Calculated properties

When MgIr4Ga3 [P4/mmm, no. 123] is calculated with r²SCAN, the colour CIELAB (L*) is 73, the colour CIELAB (a*) is 1, the colour CIELAB (b*) is 1 and the colour CIELAB (C*) is 1. We ran r²SCAN on Mg8Rh2Ag [C2/m] and found that its colour CIELAB (L*) is 82, its colour CIELAB (a*) is -2, its colour CIELAB (b*) is 0.00 and its colour CIELAB (C*) is 2.